First-principles data

vdW-DF2 predicts that orthorhombic Ge8 Sc3 Y1 [C222] (remark: doubtful: it includes the strain energy of another functional's geometry) has a ΔE_mix vs. I41/amd YGe₂ and I41/amd ScGe₂ of 11.63 meV atom⁻¹.